| Compound | Space group | System | Theory | Result |
|---|---|---|---|---|
| zinc-blende MgS | - | - | r2SCAN+rVV10, from the elastic constants | polycrystalline longitudinal sound velocity 6.53 km s⁻¹; polycrystalline transverse sound velocity 3.15 km s⁻¹; Debye temperature θ_D calculated from elastic constants 367 K |
| In2Cu2Pd5 | Cmcm | (191) facet | r²SCAN | vacuum work function 4.66 eV |